Crystal; System; Method; Remark; Result
CHOH adsorbate on the Ir(111) slab with a pre-existing adlayer of 1.9 Cp rings/nm²; slab area 1.61 × 10⁻¹⁴ cm² per cell; rev-vdW-DF2; "this method missed its lab check on clean surfaces; the layer has a lower arrangement that the search missed"; formation energy (against CH4(g), H2O(g) and H2(g)) 1.09 eV
Rh(100) with adsorbed cyclo-CCH(O)CH2CH2CCHCHCH; -; r2SCAN+rVV10//rev-vdW-DF2; the same calculation in rev-vdW-DF2 missed its lab check; formation energy (against H2O(g), CH4(g) and H2(g)) 7.35 eV